- Hg2Ti4N3 [P-3m1]: r2SCAN ρ 9.16 g/cm³, cohesive energy (E_coh) 5.12 eV/atom, D(EF) 0.526 per eV per atom